First-principles data

G₀W₀@r2SCAN gives Pb4B2O10S [P21/c] (r2SCAN-optimized structure) a theoretical band gap of 5.02 eV. Measurements on Pb4B2O10S (P21/c) find a band gap of 4.03 eV (monoclinic).